crystal  symmetry  system  experimental value  functional  result
NbCo2Al3  P4/mmm, No. 123  -  -  r²SCAN  unit-cell edge length a 2.836 Å; unit cell dimension c 9.680 Å; mass density 6.220 g/cm3; mean nearest-neighbor separation 2.508 Å
RhNi3Cu4  I4/mmm  at 15 GPa  -  r²SCAN  unit-cell edge length a 3.485 Å; unit cell dimension c 14.10 Å; mass density 10.34 g/cm3; mean nearest-neighbor separation 2.438 Å; shortest Cu–X distance (X in the first shell) 2.430 Å; maximum first-shell Cu–neighbour separation r_max 2.525 Å
BaAl2O4  P6322  +1.2% biaxial strain in the (0001) plane  unstrained BaAl2O4 (P63): density = 3.99 g/cm³; unstrained BaAl2O4 (hexagonal P6_322, P6322): a = 5.221, c = 8.79 Å  HSE  unit-cell edge length a 5.272 Å; unit cell dimension c 8.844 Å; mass density 3.983 g/cm3; mean nearest-neighbor separation 1.914 Å; shortest Al–X distance (X in the first shell) 1.738 Å; maximum first-shell Al–neighbour separation r_max 1.759 Å
YNb2Al4  I4/mmm, No. 139  -  -  GGA-PBEsol  unit-cell edge length a 6.856 Å; unit cell dimension c 5.417 Å; mass density 4.991 g/cm3; mean nearest-neighbor separation 2.721 Å